Relaxed structures from a DFT study of C on Hf's site near the interface of amorphous HfO2 on amorphous InGaZn4O7

They can include metastable forms and reference structures, such as a clean host or a free molecule. Learned potentials proposed many of the starting structures, and made any amorphous part.

A periodic cell (CGa11Hf39In11O157Zn44), relaxed in r2SCAN:
263
Lattice="11 0 0 0 11 0 0 0 26.5684" pbc="T T T"
O 4.381 8.638 0.163
O 10.976 7.131 0.559
O 2.959 6.494 0.658
In 1.494 2.519 0.818
O 6.782 8.973 0.902
O 9.732 9.505 0.864
Zn 0.184 10.786 1.03
Zn 7.352 7.112 1.113
O 6.187 5.553 1.327
Zn 5.916 1.795 1.421
O 1.34 4.479 1.459
Zn 2.851 8.368 1.461
O 5.172 10.984 1.538
O 1.845 9.949 1.575
In 8.004 10.508 1.584
O 10.87 1.583 1.991
Zn 4.425 5.995 1.956
Zn 3.33 0.049 2.163
Zn 10.168 7.93 2.177
O 7.802 1.435 2.325
O 2.64 1.857 2.452
Zn 5.555 9.133 2.489
O 5.397 3.25 2.562
O 8.904 4.114 2.673
Zn 6.932 4.356 2.696
Ga 9.312 2.351 2.759
O 8.433 7.247 2.782
O 4.267 7.788 2.861
Zn 1.479 5.151 3.218
O 3.459 5.412 3.615
O 7.067 9.934 3.561
Zn 0.998 1.82 3.681
In 3.747 3.197 3.733
O 0.114 6.462 3.651
O 10.277 9.136 3.9
O 4.01 10.541 4.005
In 9.04 5.698 4.117
Zn 5.811 0.213 4.349
O 1.729 3.502 4.431
O 9.979 1.845 4.49
Zn 8.221 8.694 4.488
O 7.088 4.857 4.627
Ga 3.668 7.053 4.553
O 2.204 8.303 4.571
Zn 10.162 10.909 4.697
Ga 0.413 7.91 4.754
O 1.281 0.256 5.03
O 5.056 2.026 4.998
Ga 2.747 9.994 5.148
Zn 6.381 3.326 5.466
O 8.251 7.169 5.677
O 5.038 7.34 5.734
Zn 1.026 4.65 5.91
O 10.027 4.918 5.858
O 8.871 10.335 6.039
Zn 9.564 3.018 6.079
Zn 6.518 6.106 6.102
O 2.331 6.033 6.331
O 6.028 10.78 6.354
O 0.063 7.877 6.55
Ga 1.201 1.302 6.585
Zn 4.71 1.237 6.728
O 7.776 2.384 6.702
Zn 5.359 8.948 6.762
Ga 7.693 0.465 6.912
O 0.468 2.939 6.889
O 5.338 4.474 6.879
O 3.3 9.435 6.861
O 2.88 1.077 7.304
In 9.437 6.52 7.322
Zn 10.167 9.505 7.313
Zn 3.709 5.282 7.468
Zn 1.966 7.605 7.535
O 0.084 0.234 7.604
O 7.584 5.513 8.016
O 5.279 1.963 8.434
In 6.579 3.62 8.409
O 6.315 8.296 8.391
Ga 2.668 10.407 8.419
O 7.815 0.236 8.708
Zn 0.611 3.792 8.681
O 10.642 5.47 8.711
O 9.383 8.33 8.712
O 1.448 9.03 8.791
O 2.573 4.071 8.926
O 3.501 6.845 8.89
Zn 3.353 2.299 9.141
Ga 0.184 0.849 9.342
Zn 4.591 8.358 9.498
O 4.136 10.223 9.61
O 2.001 0.779 9.665
O 10.526 2.505 9.69
In 6.681 6.451 9.66
In 7.702 9.348 9.744
Zn 5.599 0.623 9.836
O 5.323 4.852 10.099
Zn 8.311 1.36 10.29
In 10.931 8.839 10.256
O 10.127 10.776 10.339
O 7.329 3.077 10.399
In 3.271 5.421 10.44
Ga 10.259 5.797 10.445
O 4.268 1.863 10.905
O 8.419 6.048 10.885
O 6.009 8.036 10.927
O 0.547 6.979 11.014
O 6.97 10.955 11.074
Zn 5.511 3.283 11.394
In 3.09 0.155 11.493
O 8.921 8.79 11.457
Zn 10.842 2.484 11.645
Zn 8.412 4.183 11.598
O 10.449 4.42 11.711
O 1.577 9.651 11.793
Zn 2.087 7.859 12.013
O 3.76 6.867 12.105
O 9.123 1.582 12.191
O 2.308 4.54 12.199
Zn 9.336 10.58 12.165
O 1.211 1.328 12.336
Zn 8.265 7.327 12.512
Ga 5.128 8.088 12.64
O 4.581 9.954 12.625
Zn 2.417 2.727 12.918
Zn 6.395 10.754 12.898
Zn 0.555 5.451 13.018
O 5.06 3.987 13.213
O 6.519 7.04 13.448
Zn 0.953 10.735 13.445
O 8.136 4.087 13.521
Zn 3.602 5.332 13.473
O 3.671 1.383 13.603
O 6.594 1.594 13.71
Ga 8.331 2.251 13.748
O 1.385 7.178 13.682
O 9.625 6.581 13.775
O 10.181 9.922 13.808
Zn 6.452 5.081 14.002
Zn 10.718 8.099 14.313
O 7.161 9.61 14.303
O 4.516 8.331 14.62
Zn 4.017 10.437 14.593
Hf 5.029 2.256 14.715
O 10.937 4.231 14.696
O 1.678 2.852 14.752
O 2.074 10.002 14.902
O 9.232 1.332 15.015
C 0.588 3.203 15.237
O 3.139 5.84 15.267
Hf 2.591 7.775 15.266
Hf 9.218 5.346 15.351
Hf 8.783 10.282 15.39
Hf 6.537 7.875 15.547
O 7.266 5.903 15.639
O 4.921 0.674 15.973
O 5.214 3.872 15.954
O 8.279 3.74 16.137
O 0.703 7.851 16.095
O 8.548 8.28 16.084
O 0.056 2.598 16.228
O 10.419 9.99 16.548
O 7.718 0.413 16.701
O 5.285 6.642 16.911
O 2.988 8.789 17.035
Hf 1.411 10.178 16.96
Hf 8.998 2.087 17.072
Hf 3.623 4.943 17.069
O 9.824 6.008 17.095
O 5.976 9.122 17.051
O 2.263 3.629 17.2
Hf 6.726 4.597 17.414
Hf 10.228 7.962 17.511
Hf 5.927 0.099 17.711
O 1.9 0.841 17.769
Hf 4.501 7.981 18.192
O 10.156 0.987 18.305
O 7.398 2.791 18.263
O 10.233 3.572 18.343
Hf 1.003 2.533 18.39
O 4.993 4.309 18.5
O 3.065 6.354 18.457
O 0.63 9.213 18.606
O 7.675 5.816 18.683
O 8.893 8.697 18.931
O 4.64 9.971 18.907
O 7.365 0.182 19.175
O 5.124 1.578 19.206
O 0.18 6.711 19.22
Hf 9.541 5.188 19.28
O 2.214 3.842 19.634
Hf 9.29 10.697 19.592
O 5.658 7.506 19.832
Hf 4.182 3.333 20.097
Hf 1.778 5.724 20.192
Hf 7.177 2.05 20.311
Hf 7.674 7.824 20.336
O 0.586 2.042 20.458
O 8.547 3.738 20.505
Hf 1.133 8.931 20.503
O 2.384 10.49 20.534
Hf 4.383 0.044 20.561
O 8.943 1.215 20.84
O 2.675 7.639 20.796
O 10.855 4.762 20.874
O 8.899 6.484 21
O 10.812 10.397 21.029
O 5.881 3.455 21.146
O 3.391 1.754 21.185
O 3.663 5.164 21.266
O 8.318 9.571 21.312
O 6.134 0.608 21.496
Hf 10.006 2.815 21.558
Hf 4.701 7.327 21.683
Hf 1.585 0.91 21.807
O 4.706 9.473 21.839
O 10.96 7.969 22.048
O 6.688 8.03 22.194
O 1.411 5.904 22.365
Hf 10.158 5.945 22.551
O 7.847 2.527 22.746
O 5.812 5.907 22.689
Hf 6.536 10.088 22.747
O 10.836 1.194 22.946
O 1.723 3.196 22.879
O 1.58 9.716 22.921
Hf 9.892 9.874 22.859
Hf 6.562 4.068 23.01
Hf 2.938 4.64 23.157
O 10.299 3.946 23.262
O 3.627 7.338 23.393
Hf 1.585 7.706 23.425
O 8.285 5.483 23.509
O 4.63 3.492 23.646
O 8.28 10.865 23.593
O 2.424 0.979 23.745
O 8.886 8.224 23.758
Hf 7.105 7.101 24.107
O 5.719 0.591 24.257
Hf 0.502 2.503 24.487
O 0.003 6.74 24.495
O 6.048 8.905 24.534
Hf 7.775 1.51 24.673
O 10.776 9.712 24.743
Hf 4.065 1.882 24.857
O 2.49 5.687 24.853
Hf 1.837 10.45 24.937
O 7.18 3.576 25.028
Zn 9.125 4.151 24.96
O 9.552 2.089 25.164
O 2.16 8.445 25.247
O 5.613 6.136 25.288
O 2.378 2.947 25.522
Hf 3.93 7.189 25.483
Hf 9.876 8.112 25.649
O 3.641 0.036 25.782
O 10.975 4.128 25.77
O 8.208 7.036 25.921
O 0.846 0.887 26.033
Hf 5.548 10.2 26.089
O 7.266 0.414 26.346
Zn 5.896 4.404 26.291
O 5.072 2.614 26.398
Hf 1.111 5.659 26.4

A periodic cell (CGa11Hf39In11O157Zn44), relaxed in r2SCAN:
263
Lattice="11 0 0 0 11 0 0 0 26.5684" pbc="T T T"
O 4.383 8.583 0.094
O 2.933 6.444 0.624
O 10.941 7.105 0.561
In 1.52 2.522 0.771
O 6.747 8.957 0.931
O 9.7 9.493 0.909
Zn 0.128 10.805 1.033
Zn 7.32 7.098 1.132
O 6.153 5.534 1.323
Zn 5.878 1.776 1.41
O 1.284 4.465 1.405
Zn 2.838 8.356 1.394
O 1.846 9.963 1.408
O 5.156 10.96 1.522
In 7.962 10.503 1.6
O 10.857 1.594 1.983
Zn 4.4 6.008 1.957
Zn 3.305 0.042 2.127
Zn 10.134 7.918 2.19
O 7.786 1.439 2.303
O 2.625 1.858 2.425
Zn 5.516 9.141 2.534
O 5.382 3.213 2.579
O 8.876 4.115 2.683
Zn 6.901 4.339 2.707
Ga 9.293 2.352 2.759
O 8.398 7.246 2.795
O 4.199 7.801 2.847
Zn 1.446 5.156 3.162
O 3.427 5.415 3.596
O 0.099 6.487 3.634
O 7.021 9.954 3.599
Zn 0.974 1.825 3.668
In 3.721 3.201 3.737
O 10.234 9.165 3.92
O 3.97 10.573 3.99
In 9.005 5.705 4.125
Zn 5.761 0.236 4.405
O 1.693 3.521 4.396
O 9.948 1.857 4.501
Zn 8.193 8.725 4.531
O 7.054 4.858 4.634
Ga 3.602 7.048 4.58
O 2.17 8.348 4.582
Ga 0.381 7.936 4.751
Zn 10.124 10.928 4.754
O 1.261 0.291 5.059
O 5.003 2.061 5.058
Ga 2.732 10.03 5.169
Zn 6.366 3.337 5.514
O 8.213 7.179 5.689
O 5.022 7.38 5.705
Zn 1.018 4.7 5.876
O 10.01 4.947 5.853
Zn 9.549 3.045 6.098
Zn 6.483 6.125 6.098
O 8.856 10.326 6.111
O 2.364 6.087 6.264
O 5.987 10.834 6.401
O 0.038 7.882 6.546
Ga 1.171 1.357 6.605
O 7.759 2.394 6.746
Zn 4.678 1.306 6.812
Zn 5.347 8.963 6.785
O 0.475 3.015 6.889
O 5.334 4.504 6.911
O 3.297 9.473 6.88
Ga 7.679 0.469 6.961
In 9.415 6.559 7.329
O 2.834 1.104 7.351
Zn 10.247 9.537 7.387
Zn 3.683 5.305 7.474
Zn 1.993 7.684 7.492
O 10.966 0.383 7.613
O 7.591 5.53 8.049
O 6.328 8.351 8.411
In 6.546 3.666 8.477
Ga 2.642 10.466 8.463
O 5.187 2.026 8.567
Zn 0.631 3.871 8.683
O 10.635 5.53 8.708
O 1.32 9.15 8.654
O 7.645 0.272 8.776
O 9.387 8.369 8.774
O 2.589 4.171 8.886
O 3.479 6.957 8.877
Zn 3.268 2.366 9.241
Ga 0.142 0.945 9.365
Zn 4.628 8.43 9.522
O 4.112 10.289 9.635
Zn 5.675 0.515 9.689
O 1.953 0.824 9.736
In 6.712 6.516 9.673
O 10.608 2.623 9.779
In 7.764 9.386 9.871
O 5.334 4.926 10.094
In 10.975 8.891 10.29
O 10.041 10.866 10.319
In 3.281 5.533 10.428
Ga 10.255 5.847 10.443
Zn 8.249 1.347 10.465
O 7.298 3.104 10.479
O 8.427 6.1 10.925
O 6.076 8.117 10.941
O 0.566 6.995 11.048
O 6.892 0.006 11.134
O 3.924 2.167 11.117
Zn 5.472 3.35 11.408
In 2.99 0.179 11.633
Zn 8.432 4.214 11.636
O 9.044 8.877 11.57
O 1.565 9.649 11.595
Zn 10.854 2.585 11.743
O 10.444 4.507 11.756
Zn 2.192 7.97 12.028
O 2.332 4.708 12.134
O 3.833 6.932 12.125
O 9.136 1.627 12.291
Zn 9.721 10.668 12.255
O 1.14 1.468 12.623
Zn 2.598 2.805 12.606
Zn 8.375 7.379 12.57
O 4.583 9.973 12.64
Ga 5.183 8.139 12.664
Zn 0.609 5.66 12.9
Zn 6.394 10.816 12.969
O 5.084 4.052 13.268
O 6.592 7.074 13.437
O 3.653 1.309 13.637
O 8.245 4.116 13.584
Zn 3.577 5.409 13.555
O 1.487 7.295 13.691
O 6.594 1.654 13.838
Ga 8.351 2.267 13.87
O 9.735 6.637 13.855
Zn 6.528 5.125 13.973
O 10.326 10.114 13.968
Zn 10.842 8.249 14.292
O 7.221 9.625 14.303
Zn 0.829 0.66 14.392
O 2.389 3.469 14.585
Zn 4.023 10.471 14.614
Hf 4.939 2.312 14.744
O 4.592 8.362 14.659
O 0.345 4.36 14.825
O 2.13 10.042 15.01
O 9.358 1.465 15.166
C 1.46 3.913 15.319
Hf 9.339 5.276 15.341
Hf 2.618 7.911 15.341
O 3.204 5.964 15.403
Hf 8.831 10.315 15.427
Hf 6.612 7.903 15.508
O 7.367 5.929 15.618
O 4.872 0.743 16.052
O 5.11 3.866 16.056
O 0.722 7.866 16.111
O 8.562 8.329 16.097
O 8.277 3.743 16.179
O 0.961 1.264 16.255
O 7.637 0.446 16.615
O 1.682 3.96 16.599
O 10.373 9.971 16.666
O 5.354 6.53 16.992
O 5.986 9.102 17.028
Hf 1.431 10.387 17.037
O 9.844 6.007 17.085
O 3.018 8.837 17.143
Hf 8.841 2.082 17.22
Hf 3.571 4.948 17.18
Hf 6.706 4.715 17.391
Hf 10.254 8.004 17.492
Hf 5.926 0.1 17.704
O 10.276 3.495 18.064
Hf 0.99 2.234 18.21
Hf 4.566 7.993 18.172
O 10.206 0.98 18.325
O 7.335 2.877 18.319
O 2.193 0.656 18.36
O 5.01 4.363 18.529
O 3.077 6.399 18.463
O 7.742 5.848 18.714
O 0.567 9.269 18.652
O 2.409 3.836 18.937
O 8.866 8.663 18.935
O 4.784 9.91 18.976
O 7.505 0.301 19.083
O 5.149 1.513 19.189
Hf 9.635 5.118 19.163
O 0.245 6.709 19.199
Hf 9.348 10.63 19.615
O 5.662 7.452 19.843
Hf 4.2 3.219 20.011
Hf 1.831 5.635 20.101
Hf 7.707 7.694 20.291
O 0.705 1.992 20.351
Hf 7.245 2.035 20.384
O 8.706 3.659 20.414
Hf 1.131 8.819 20.481
Hf 4.399 0.008 20.57
O 0.012 4.65 20.697
O 2.467 10.291 20.72
O 2.683 7.496 20.824
O 9.027 1.17 20.88
O 8.989 6.378 20.939
O 10.889 10.351 21.04
O 5.885 3.464 21.07
O 3.385 1.702 21.163
O 3.429 4.79 21.219
O 8.366 9.525 21.296
O 6.188 0.529 21.443
Hf 10.176 2.762 21.46
Hf 4.713 7.413 21.701
Hf 1.604 0.808 21.809
O 4.775 9.455 21.88
O 10.967 7.901 22.029
O 6.759 7.959 22.169
O 1.372 5.812 22.365
Hf 10.165 5.892 22.515
O 5.694 5.888 22.621
O 7.678 2.486 22.681
Hf 6.66 10.015 22.694
O 1.56 3.012 22.777
O 10.829 1.1 22.93
Hf 9.97 9.866 22.894
Hf 6.458 4.063 22.985
O 1.435 9.649 23.038
Hf 2.788 4.439 23.148
O 10.24 3.912 23.165
O 3.628 7.433 23.412
Hf 1.581 7.615 23.437
O 8.248 5.478 23.463
O 4.561 3.423 23.593
O 8.318 10.875 23.568
O 2.47 0.849 23.728
O 8.893 8.238 23.777
Hf 7.122 7.086 24.123
O 5.709 0.582 24.241
Hf 0.412 2.428 24.484
O 10.955 6.713 24.487
O 6.125 8.91 24.501
Hf 7.702 1.49 24.623
Hf 4.061 1.804 24.832
O 2.443 5.676 24.772
Zn 9.075 4.141 24.895
O 10.713 9.764 24.853
O 7.132 3.563 24.988
Hf 1.817 10.381 25.003
O 9.488 2.088 25.123
O 5.613 6.092 25.247
O 2.083 8.363 25.291
O 2.339 2.957 25.382
Hf 3.913 7.117 25.455
O 10.936 4.126 25.687
Hf 9.855 8.114 25.669
O 3.642 0.004 25.806
O 8.181 7.034 25.933
O 0.832 0.915 26.025
Hf 5.552 10.16 26.073
O 7.255 0.388 26.322
Zn 5.875 4.375 26.292
Hf 1.068 5.657 26.347
O 5.016 2.602 26.389

A periodic cell (CGa11Hf39In11O157Zn44), relaxed in r2SCAN:
263
Lattice="11 0 0 0 11 0 0 0 26.5684" pbc="T T T"
O 4.386 8.597 0.135
O 10.938 7.109 0.559
O 2.937 6.459 0.669
In 1.466 2.512 0.834
O 6.762 8.957 0.924
O 9.705 9.489 0.878
Zn 7.334 7.097 1.124
Zn 0.137 10.784 1.056
O 6.166 5.539 1.315
Zn 5.893 1.785 1.44
O 1.867 9.963 1.405
O 1.277 4.467 1.467
Zn 2.857 8.356 1.457
O 5.171 10.969 1.521
In 7.98 10.495 1.606
O 10.843 1.571 2.014
Zn 4.419 5.998 1.979
Zn 3.319 0.051 2.128
Zn 10.14 7.916 2.184
O 7.786 1.433 2.317
O 2.621 1.85 2.458
Zn 5.534 9.129 2.528
O 5.372 3.247 2.559
O 8.882 4.116 2.684
Zn 6.908 4.354 2.706
Ga 9.286 2.353 2.783
O 8.408 7.246 2.784
O 4.228 7.79 2.873
Zn 1.461 5.168 3.21
O 3.441 5.411 3.614
O 0.105 6.498 3.632
O 7.04 9.949 3.586
Zn 0.977 1.833 3.695
In 3.727 3.203 3.742
O 10.252 9.175 3.896
O 3.99 10.574 3.979
In 9.02 5.715 4.125
Zn 5.784 0.246 4.37
O 1.709 3.518 4.425
O 9.954 1.868 4.517
Zn 8.213 8.739 4.538
O 7.066 4.876 4.627
Ga 3.611 7.038 4.606
O 2.185 8.352 4.558
Ga 0.396 7.95 4.74
Zn 10.148 10.933 4.743
O 1.264 0.284 5.05
O 5.037 2.063 5.022
Ga 2.745 10.033 5.151
Zn 6.377 3.353 5.497
O 8.245 7.189 5.678
O 5.045 7.374 5.709
Zn 1.035 4.706 5.896
O 10.032 4.96 5.851
Zn 9.563 3.064 6.109
Zn 6.509 6.132 6.106
O 8.868 10.332 6.084
O 2.385 6.097 6.257
O 6.015 10.844 6.363
O 0.066 7.897 6.535
Ga 1.182 1.369 6.59
O 7.771 2.411 6.728
Zn 5.38 8.983 6.731
Zn 4.701 1.308 6.771
Ga 7.699 0.487 6.929
O 0.484 3.023 6.895
O 5.328 4.494 6.893
O 3.328 9.474 6.851
O 2.858 1.11 7.292
In 9.442 6.575 7.328
Zn 10.266 9.554 7.364
Zn 3.699 5.314 7.488
Zn 1.991 7.677 7.503
O 10.983 0.389 7.597
O 7.593 5.53 7.99
In 6.558 3.66 8.445
O 6.353 8.355 8.35
Ga 2.673 10.475 8.406
O 5.204 2.024 8.519
O 1.357 9.167 8.645
O 7.672 0.297 8.743
Zn 0.608 3.879 8.694
O 10.624 5.536 8.721
O 9.404 8.388 8.73
O 2.576 4.166 8.9
O 3.474 6.928 8.865
Zn 3.295 2.373 9.215
Ga 0.179 0.948 9.353
Zn 4.633 8.408 9.429
In 6.735 6.487 9.628
O 4.145 10.279 9.592
Zn 5.684 0.563 9.696
O 1.996 0.817 9.677
O 10.581 2.606 9.751
In 7.752 9.391 9.78
O 5.33 4.921 10.068
In 10.992 8.932 10.269
O 10.065 10.87 10.29
Zn 8.286 1.393 10.397
O 7.331 3.136 10.442
In 3.267 5.506 10.446
Ga 10.297 5.883 10.475
O 8.44 6.126 10.9
O 0.616 7.051 10.947
O 6.056 8.058 10.853
O 6.922 0.025 11.104
O 4.031 2.114 11.052
Zn 5.521 3.362 11.39
In 3.082 0.102 11.53
O 8.97 8.887 11.494
Zn 8.445 4.259 11.634
Zn 10.878 2.604 11.72
O 10.456 4.519 11.732
O 1.576 9.647 11.664
Zn 2.095 7.895 12.047
O 3.76 6.862 12.131
O 2.348 4.59 12.179
Zn 9.512 10.668 12.179
O 9.148 1.663 12.266
O 1.243 1.45 12.403
Zn 8.266 7.421 12.525
Ga 5.148 8.055 12.524
Zn 2.722 2.696 12.586
O 4.608 9.832 12.564
Zn 6.321 10.836 12.916
O 5.08 4.013 13.245
Zn 0.673 5.321 13.154
O 6.473 7.082 13.413
O 3.803 1.091 13.506
O 8.167 4.172 13.57
Zn 3.568 5.31 13.581
O 1.397 7.226 13.713
O 6.613 1.644 13.822
Ga 8.345 2.337 13.823
Zn 0.942 0.311 13.93
O 9.46 6.85 13.936
O 10.272 10.132 13.858
Zn 6.469 5.123 14.043
Zn 10.764 8.24 14.212
O 7.164 9.645 14.268
Zn 4.024 10.375 14.591
Hf 4.922 2.264 14.725
O 2.774 3.127 14.687
O 10.992 4.505 14.711
O 4.471 8.361 14.755
O 2.07 10.035 14.993
O 9.279 1.519 15.164
Hf 9.377 5.327 15.302
Hf 2.541 7.795 15.321
Hf 8.764 10.415 15.347
O 1.135 1.762 15.446
O 3.113 5.869 15.402
Hf 6.541 7.95 15.458
C 1.933 2.714 15.586
O 7.224 6.005 15.651
O 5.163 3.844 16.03
O 4.826 0.727 16.057
O 0.64 7.98 16.116
O 8.466 8.474 16.139
O 8.239 3.849 16.229
O 10.365 10.133 16.523
O 7.596 0.46 16.629
O 2.022 3.32 16.745
O 5.888 9.054 17.042
Hf 1.363 10.191 16.99
O 5.216 6.445 17.057
Hf 8.799 2.142 17.162
Hf 3.556 4.872 17.162
O 9.804 6.109 17.178
O 2.879 8.765 17.18
Hf 6.662 4.74 17.371
Hf 10.06 8.088 17.401
Hf 5.875 0.063 17.705
O 1.918 0.788 17.942
O 10.297 3.574 18.057
Hf 4.469 7.934 18.198
O 10.118 1.063 18.328
O 7.276 2.824 18.294
O 2.985 6.31 18.441
Hf 0.86 2.342 18.547
O 4.94 4.265 18.529
O 0.34 9.361 18.633
O 7.672 5.842 18.771
O 8.773 8.659 18.93
O 4.677 9.895 18.956
O 7.426 0.208 19.101
O 5.087 1.488 19.21
O 2.3 3.829 19.161
Hf 9.577 5.165 19.203
O 0.302 6.841 19.41
Hf 9.317 10.615 19.601
O 5.609 7.443 19.844
Hf 4.17 3.223 20.081
Hf 1.814 5.65 20.166
Hf 7.189 1.99 20.305
Hf 7.65 7.691 20.307
O 8.645 3.639 20.354
Hf 1.033 8.737 20.412
O 0.605 1.98 20.506
O 2.363 10.313 20.547
Hf 4.338 10.967 20.57
O 10.933 4.65 20.753
O 2.693 7.559 20.772
O 8.956 1.126 20.863
O 8.969 6.405 20.959
O 5.878 3.399 21.11
O 10.851 10.325 21.057
O 3.306 1.663 21.167
O 3.541 4.937 21.23
O 8.336 9.512 21.299
O 6.131 0.535 21.457
Hf 9.978 2.752 21.581
Hf 4.681 7.374 21.701
Hf 1.563 0.706 21.858
O 4.692 9.442 21.901
O 10.942 7.961 22.086
O 6.697 7.985 22.172
O 1.382 5.881 22.358
Hf 10.188 5.899 22.52
O 5.752 5.871 22.632
O 7.864 2.551 22.667
Hf 6.582 10.044 22.725
O 1.69 3.173 22.92
Hf 9.885 9.858 22.874
O 10.816 1.127 22.951
Hf 6.522 4.053 22.98
O 1.6 9.705 23.013
O 10.284 3.933 23.22
Hf 2.908 4.596 23.173
O 3.59 7.282 23.4
O 8.269 5.479 23.464
Hf 1.559 7.685 23.453
O 4.61 3.45 23.629
O 8.275 10.882 23.565
O 2.37 0.947 23.789
O 8.841 8.248 23.787
Hf 7.099 7.073 24.11
O 5.723 0.582 24.24
Hf 0.51 2.441 24.498
O 10.957 6.714 24.488
O 6.065 8.888 24.512
Hf 7.741 1.491 24.673
O 10.759 9.687 24.769
Hf 4.061 1.851 24.862
Zn 9.121 4.126 24.918
O 2.449 5.652 24.864
O 7.167 3.561 24.98
Hf 1.833 10.405 25.031
O 9.529 2.079 25.123
O 5.594 6.093 25.254
O 2.129 8.382 25.285
Hf 3.902 7.13 25.494
O 2.387 2.909 25.55
O 10.973 4.092 25.742
Hf 9.843 8.095 25.659
O 3.661 0.007 25.78
O 8.177 7.002 25.921
O 0.811 0.883 26.051
Hf 5.559 10.162 26.082
O 7.29 0.37 26.324
Zn 5.899 4.383 26.283
O 5.099 2.584 26.381
Hf 1.076 5.639 26.406
